Computed values

Task: estimate the RS-DDH result for orthorhombic InWN3 (Pmc21, no. 26) (on the lattice of YWN3).
Answer: onset of strong absorption (10 per μm) 2.223 eV, reflectance at 589 nm 37.39 %, refractive index at 589 nm 4.112, extinction coefficient at 589 nm 0.371, refractive index at 193 nm 2.266 and extinction coefficient at 193 nm 1.831

Q: What does r2SCAN meta-GGA give for tetragonal La2P (I4/mmm, no. 139) (-2.25% biaxial strain in the (001) plane)?
A: The strain normal to the (001) plane is 1.353 %.